Calculated properties

tetragonal manganese cobalt beryllium silicide (Mn$_2$Co$_{13}$Be$_3$Si$_2$) (I4/mmm, No. 139), transition: Curie | PBE force theorem | force-theorem Weiss temperature 1120 K | magnon bandwidth W (force theorem) 802 meV | D$_{sw}$ (magnetic force theorem) 589 meV Å²